We ran OFR2 on Sr2Ba3CdPb2Te8 in C2/m and found that its calculated bandgap energy is 0.54 eV.
We ran DFT (r2SCAN) on TaMnPt2 in P4/mmm and found that its max. atomic spin moment m_s is 3.135 μB.
We ran SevenNet-0+D3(BJ) (machine-learned potential) on a neutral O-site vacancy (site 4 of 4) in SrGa4O7 in Pmn21 (48-atom cell, from the pure elements) and found that its energy of formation is 4.72 eV.
When a neutral Ca-site vacancy in CaPtN in P42/mmc (24-atom cell) is calculated with DFT (r2SCAN), the mean outward displacement of first-shell atoms from the defect site is 0.061 angstrom and the largest displacement magnitude among host-lattice atoms is 0.133 angstrom.